At the TM level, Sc2S (P-3m1) (+2.4% uniaxial strain along [1-100]) shows a density of states within about 0.2 eV of the Fermi level of 1.017 states/eV per atom and a mean Fermi velocity of 2.241 10⁵ m/s.

According to HSE06, Rb2In2PbSn (P4mm) (+5.4% shear strain between [001] and [110]) has a calculated band gap of 0.0 eV.

According to PBEsol, ZrPd2Ag (I4/mmm) has an elastic Debye temperature of 338.4 K.

Measurements on unstrained InSb (F-43m) find a density of 5.775 g/cm³ (298 K). According to r2SCAN, zinc-blende InSb (F-43m) (-1.2% uniaxial strain along [001]) has a density of 5.593 g/cm³, a mean distance to the nearest neighbour of 2.836 Å, a shortest distance from In to its first shell of neighbours of 2.836 Å, a longest distance from In to its first shell of neighbours of 2.836 Å and a mean transverse strain of 0.460 %.